With r2SCAN meta-GGA, we obtain for cubic Fe4VTi3Sb4 (space group P-43m) a spontaneous volume magnetostriction ωs relative to the non-magnetic state of 5.80 % and a magnetic deformation proxy of 1.11 %.